{"formula": "low quartz (SiO₂)", "case": "interstitial Cu neighboring substitutional C on the O site (Cuᵢ–C_O), charge +1, spin 1, about C1 symmetry, nucleus: Cu with 1 C at 1.90 Å and 3 O at 2.05 to 2.11 Å, part of the defect, 1.9 Å from the atom with the most spin", "xc": "HSE06 hybrid DFT", "remark": "transition-metal guests' couplings missed their lab check; the ground state is unsure; much of the isotropic part may be the PAW potential's error; the orbital term is left out, and may be large", "principal ⁶³Cu hyperfine value (smallest in size) [MHz]": 77.3, "principal ⁶³Cu hyperfine value (middle in size) [MHz]": 193, "principal ⁶³Cu hyperfine value (largest in size) [MHz]": 406, "core-polarization part of the isotropic ⁶³Cu hyperfine coupling [MHz]": -59.2}